## KLi2Sb (Fm-3m)
r2SCAN results
formation energy: -0.64 eV/atom

## La3Y3Zn3AlTl2 (Imm2)
TM results
remark: doubtful: it includes the strain energy of another functional's geometry
formation energy: -0.35 eV/atom

## MoAu3 (R-3m)
RPA@r2SCAN results
formation energy: 0.18 eV/atom

## Sn2GeSi5 (Cmm2)
r2SCAN+SOC results
formation energy: 0.11 eV/atom

## TiCu3Zn4 (P4/mmm)
r2SCAN results
formation energy: -0.11 eV/atom

## YLaPdCu (F-43m)
PBEsol results
formation energy: -0.44 eV/atom

## PbGe3Se2Te2 (Cm)
PET-OMat-S (machine-learned potential) results
formation energy: -0.23 eV/atom

## In6AsP3Sb2 (P1)
r2SCAN results
formation energy: -0.31 eV/atom